Simulation summary

formula  space group  case  functional  remark  result
step AlH2(ad) + [Ni(tmeda)Cl2](ad) → AlH2Cl(ad) + [Ni(tmeda)Cl](ad) at the Al/Ni-terminated (110) face of NiAl  -  tmeda: tetramethylethylenediamine  rev-vdW-DF2  this method missed its lab check; the saddle is only one stage's, and another may be higher; DFT didn't follow the whole path  activation barrier from the separately adsorbed reactants 0.17 eV
the reaction C2H6* → 2 CH3* on Mo(110)  -  -  RPBE//rev-vdW-DF2  only an estimate, as no saddle converged; the reactant is unbound in this method, so this means little  activation barrier from the adsorbed reactant 1.75 eV
gas-phase dissociation AlCl2(NMe2) → AlCl(NMe2) + Cl  -  -  CCSD(T)//ωB97X-D3(BJ)  not checked against measurements  bond dissociation energy at 0 K 5.10 eV
phosphosilicate glass (P/Si molar ratio 0.125, simulated as Si32P4O74)  -  one Xe atom, at one cell's lowest site, centred 3 Å from the nearest atom of the undisturbed glass, closest contact Xe to O 3.21 Å, at rest  r2SCAN+rVV10  the glass is a bond-switching model  Bader charge of Xe 0.04 e; largest displacement of an atom of the glass 0.24 Å; strain energy of the glass 0.05 eV
InGaZnO4 in a low-density amorphous state at 5.53 g/cm³  -  Zn atom (bonded to 4 O; 3.09 Å from the defect) at interstitial H (charge -1; as H on metal; nearest metals Zn at 1.6 Å, Zn at 1.7 Å, Zn at 2.9 Å, Zn at 3.1 Å and In at 3.3 Å)  HSE06 on r2SCAN geometries  such values missed their lab check; a learned potential made the glass; usually not the lowest form at this charge  quadrupole coupling C_Q of ⁶⁷Zn 22.6 MHz
InAs (indium arsenide)  -  Sn substitutional on In (Sn_In), charge +1, no free-carrier scattering  HSE06 (partly with r2SCAN force constants) + T-matrix and Boltzmann transport  the same calculation in r2SCAN missed its lab check on dopants that give free carriers; the defect's scattering is probably a little low  lattice thermal conductivity at 300 K (1e17 defects/cm³) 27.3 W/(m K); lattice thermal conductivity at 300 K (1e18 defects/cm³) 27.2 W/(m K); lattice thermal conductivity at 300 K (1e19 defects/cm³) 27.0 W/(m K); lattice thermal conductivity at 300 K (1e20 defects/cm³) 25.3 W/(m K); lattice thermal conductivity at 300 K (1e21 defects/cm³) 18.5 W/(m K)
indium-doped wurtzite GaN (33.3% of cation sites)  -  (0001) film at +1% biaxial strain, one quasi-random Ga32In16N48 cell, lowest unconstrained path found for polarization reversal in 48 formula units  PBEsol  not checked against measurements  switching barrier 97.2 meV per formula unit
ZnO (zinc oxide)  -  N substitutional on O (N_O), charge -1, C3v symmetry  HSE06 at r2SCAN's lattice  -  mean distance from N to 4 Zn neighbours (for the defect's N) 1.909 Å
bixbyite indium oxide  -  Ru substitutional on In (Ru_In), charge +2, spin 3/2, on the In site with 6 O at a mean 2.18 Å, about S6 symmetry, nucleus: O with 4 In at 2.10 to 2.26 Å, 4.04 Å from the atom with the most spin, mean of 6 alike  DD-PBE0 on HSE06 geometries  -  isotropic ¹⁷O hyperfine coupling a -2.00 MHz; axial ¹⁷O hyperfine coupling b (A∥ = a + 2b) -0.67 MHz; quadrupole coupling eQVzz/h of ¹⁷O -1.52 MHz; net spin on the atom (in its Voronoi cell) 0.019 electrons
trimethylsilylated α-cristobalite SiO2(101) (2.4 OSiMe3/nm², 2.4 OH/nm²)  -  surface C atom (bonded to 3 H and Si; level with the surface's top heavy atom; one of 4 alike)  HSE06 ΔSCF on r2SCAN+rVV10 geometries  its lab check passed, but had no case like this; one of several forms of this termination  core-level C 1s binding energy (from the vacuum level, calibrated to one measured line) 289.02 eV
bare Mo(110) versus hydroxylated monoclinic ZrO2(-111), with 4.5 bridging OH per nm²  -  initial uptake of MoO2Cl2 after the inhibitor 3-hexyne (100 Pa; a full layer wherever it stays), precursor at 10 Pa  transition-state theory on optB88-vdW//r2SCAN+rVV10 (no better than guessing on published processes)  r2SCAN+rVV10 missed its lab check on sticking probabilities; first steps on ideal surfaces, not a film's selectivity; this approach missed its lab check on selectivity; uptake on Mo(110) is rough; uptake on ZrO2 is rough  log10 of the uptake rate on Mo(110) over that on ZrO2 (250 °C) -5.3; log10 of the uptake rate on Mo(110) over that on ZrO2 (400 °C) -5.2; log10 of the uptake rate on Mo(110) over that on ZrO2 (550 °C) -5.2
the aqueous cleavage of the Si-N bond of SiH(OH)2-NHSiH3 (a cluster model of silicon nitride) by F⁻  -  3 further explicit waters, etchant at 1 mol/L, an alternative to the lowest path found, associative path  PBE0-D3(BJ)/SMD//B3LYP-D4  this method missed its lab check; ωB97M-V's Si-N barriers are far below those from measured etch rates  Gibbs energy barrier at 25 °C (largest rise from the reactants or any minimum reached first) 64.8 kJ/mol
gas-phase dissociative electron attachment e⁻ + GeCpCl3 → GeCl3 + Cp⁻  -  -  r2SCAN-D4//ωB97X-D3(BJ)  not checked against measurements  thermochemical threshold energy at 0 K 0.62 eV
YAl  Cmcm, No. 63  Y randomly substituted for Al, 6.2 per 100 lattice sites, or 12% of the Al sites, atoms at rest, averaged over directions  r2SCAN + Kubo-Greenwood on PBEsol geometries  not checked against measurements; even the perfect host changes shape in PBEsol, so it may not keep this structure; a cell changed shape, which a film might not allow  residual resistivity 164 μΩ cm; residual resistivity per defect concentration 26 μΩ cm per % of sites
tetragonal rutile tin dioxide  -  Ta substitutional on Sn adjacent to an Al substitutional on Sn (Ta_Sn–Al_Sn), charge 0, atom: Al with 6 O at 1.91 to 2.08 Å, part of the defect  r2SCAN ΔSCF  such values missed their lab check, which had only other elements  core-level Al 2p binding-energy shift (relative to Al on Sn's site at charge -1) 0.73 eV; initial-state part of the Al 2p shift (relative to Al on Sn's site at charge -1) 0.75 eV; final-state (screening) part of the Al 2p shift (relative to Al on Sn's site at charge -1) -0.02 eV
free pair of neutral silicon and bismuth atoms  -  lowest electronic state found, classical scattering by the repulsive part of the potential, by centre-of-mass energy  scalar-relativistic MP2  not checked against measurements  momentum-transfer cross section (at 100 eV) 4.37 Å²; momentum-transfer cross section (at 300 eV) 2.67 Å²; momentum-transfer cross section (at 1000 eV) 1.42 Å²
Ti-alloyed polar Pca2₁ Hf0.5Zr0.5O2 with Ti on 12.5% of cation sites  -  stress-free, one quasi-random Hf14Zr14Ti4O64 cell, uniform polarization reversal with oxygen crossing the cation planes, through Pbcm  r²SCAN  the same calculation in r2SCAN+rVV10 missed its lab check; real films switch at far lower fields  intrinsic coercive field from the path's steepest slope (forward) 13.9 MV/cm; intrinsic coercive field from the path's steepest slope (backward) 14.0 MV/cm
pristine RuAl(110)  -  Si atom (in H4NSi3; bonded to 2 H and N, and to Ru of the surface) of reacted trisilylamine (split into H4NSi3 (on Al and Ru) and 5 × H (on Ru)), coverage 1.00 per nm²  r2SCAN ΔSCF on r2SCAN+rVV10 geometries  not checked against measurements; other products may be lower  core-level Si 2p3/2 binding-energy shift (relative to Si bonded to 3 H and N in gaseous SiH3(NSi2H6), after adding the adsorbate-free surface's work function) -3.09 eV; initial-state part of the Si 2p3/2 shift (relative to Si bonded to 3 H and N in gaseous SiH3(NSi2H6), after adding the adsorbate-free surface's work function) -0.18 eV; final-state (screening) part of the Si 2p3/2 shift (relative to Si bonded to 3 H and N in gaseous SiH3(NSi2H6), after adding the adsorbate-free surface's work function) -2.91 eV
fluorinated (-111)-oriented slab of monoclinic HfO2 with 18.3 × 10¹⁴ fluorine atoms per cm²  -  top Hf atom (originally bonded to already come out onto the surface, 6.3 Å from its site, and has 6 F) carrying 1 acac (the surface has 1 F fewer), in a rebuilt form of the surface, 1.31 nm² cell  r2SCAN+rVV10  the surface has many rebuilt forms, and lower ones may exist; the surface is metastable, as it has a lower form  Bader charge of the Hf atom 2.83 e; total Bader charge of the ligands -0.50 e; outward displacement of the Hf atom -0.30 Å; length of the Hf atom's shortest bond to the surface 2.06 Å; number of the Hf atom's remaining bonds to the surface 3
gaseous SbH(NHMe)2  -  name: hydridobis(methylamido)antimony  binary-encounter-Bethe (BEB) theory on Hartree-Fock orbitals with an ωB97M-V threshold  not checked against measurements  electron-impact ionization rate coefficient (Maxwellian electrons, kT = 2 eV) 9.3e-16 m³/s; electron-impact ionization rate coefficient (Maxwellian electrons, kT = 3 eV) 5.5e-15 m³/s; electron-impact ionization rate coefficient (Maxwellian electrons, kT = 5 eV) 2.8e-14 m³/s; electron-impact ionization rate coefficient (Maxwellian electrons, kT = 10 eV) 1.2e-13 m³/s
adsorbate-free Ru(0001)  -  Ga atom (in C2H6Ga; bonded to 2 C, and to 3 Ru of the surface) of the adsorbed product of the step GaMe3 → GaMe2* + Me*, coverage 0.99 per nm²  r2SCAN ΔSCF on r2SCAN+rVV10 geometries  its lab check passed, but had no case like this; its calibration, in a metal, may not carry over; the product may have lower forms  core-level Ga 2p3/2 binding energy (from the Fermi level, calibrated to one measured line) 1116.04 eV
dissociation of gaseous GeHCl2⁺ into GeCl2 and H⁺  -  -  ωB97M-V//ωB97X-D3(BJ)  not checked against measurements  dissociation energy at 0 K 6.52 eV
Sc2Pt  Pnma, No. 62  r2SCAN structure, axes b < a < c  LAK  -  ballistic conductance per area (across the (111) plane) 0.347 ×10¹⁵ S/m²
MgO  Fm-3m  Sb on Mg's site  r²SCAN  -  unpaired electrons (charge +3) 0.0; unpaired electrons (charge +1) 0.0; unpaired electrons (charge 0) 1; unpaired electrons (charge -1) 0.0; local moment on the Sb atom (charge 0, in its PAW sphere) 0.26 μB
hydroxylated monoclinic HfO2(-111), with 2.3 terminal OH and 2.3 bridging OH per nm²  -  band of the O-H stretch of OH bonded to Hf (one mode per cell) at the reacting site before the step O-H* + SiMe2(NMe2)2 → O-SiMe2(NMe2)* + HNMe2, 1.3 nm² cell  PBEsol  not checked against measurements; rough, from few k-points  infrared intensity (per cell, summed over both in-plane directions) 9.7 km/mol
alpha-Al2O3  R-3c  C on Al's site next to a vacancy of O, charge 0, spin 1/2, about C1 symmetry, nucleus: Al with 6 O at 1.82 to 2.01 Å, 2.9 Å from the atom with the most spin  PBEsol on HSE06 geometries  this charge is never the stable one  quadrupole coupling eQVzz/h of ²⁷Al 2.94 MHz; net spin on the atom (in its Voronoi cell) 0.007 electrons
amorphous In-Ga-Zn oxide (In:Ga:Zn = 1:1:2)  -  In atom (with a share of the trapped electrons; neighbours O at 2.17, 2.19, 2.23 and 2.28 Å; nearest metal Zn at 2.66 Å; 1.89 Å from the defect) at an O vacancy (charge 0; the missing O was bonded to 1 In, 1 Ga and 2 Zn; nearest metals Zn at 1.6 Å, In at 1.9 Å, Zn at 2.3 Å, Ga at 2.5 Å and Zn at 3.2 Å)  r²SCAN  not checked against measurements; a learned potential made the glass; it may ionize in a larger cell; includes a lasting rearrangement of the glass; with the core hole its sign may differ  initial-state In 1s binding-energy shift (relative to its element's mean in the defect-free film) 0.07 eV; initial-state In 1s binding-energy shift (relative to the same atom without the defect) 0.16 eV
a-GaZnO (Ga:Zn = 5:1)  -  O atom (bonded to 3 Ga; 3.92 Å from the defect) at interstitial H (charge -1; as a hydroxyl; nearest metals Ga at 2.6 Å, Zn at 2.7 Å, Ga at 3.1 Å, Ga at 3.2 Å and Ga at 3.3 Å)  LAK on r2SCAN geometries  such values missed their lab check; a learned potential made the glass; metals trap two of the electrons, and in HSE06 such forms are almost never as stable as charge +1; includes a lasting rearrangement of the glass  quadrupole coupling C_Q of ¹⁷O 3.65 MHz
a shorted capacitor of wurtzite GaN (0001) between Si-ended CoSi2(111) electrodes  -  8 cation planes thick, fluorite-type CoSi2 strained to fit the film, abrupt single-domain model  PBEsol on r2SCAN+rVV10 geometries  not checked against measurements; an electrode reconstructed; a band edge is near the Fermi level in r2SCAN+rVV10, so carriers may spill into the film  out-of-plane electric field in the film (negative if it opposes the polarization) 4.5 MV/cm
a-In–Ga–Zn–O with cation ratio In:Ga:Zn = 3:1:2  -  O atom (bonded to 3 In and 1 Ga at 2.02 to 2.22 Å), defect-free, quenched sample 3  HSE06 on r2SCAN geometries  such values missed their lab check; a learned potential made the glass  quadrupole coupling C_Q of ¹⁷O -1.67 MHz
[Cu(C6H15NO3)(H2O)]+ (solvent: water)  -  roughly tetrahedral, singlet, ligand bound by 2 alcohol OH and 1 amine N, protonated at alcohol O and coordinated alcohol O ×2; ligand, in any protonation state: triethanolamine  ωB97M-V/SMD//B3LYP-D4 with 12 explicit outer waters  -  total intrinsic atomic orbital charge on the outer waters 0.13 e
aqueous cleavage of the Si-O bond of SiF3-OH by OH⁻  -  3 further explicit waters, etchant at 1 mol/L, associative path  LC-ωPBE-D3(BJ)/SMD//B3LYP-D4  this method missed its lab check; the change with temperature is unreliable  log10 of the Eyring rate per bond in s⁻¹ (80 °C, 1 mol/L of etchant) 3.7